monoclinic ZnSnTe2 in Pm, substitutional Ag on the Sn site, 12.5% Ag-doped; PBE; calculated electronic gap between occupied and empty levels 0.000 eV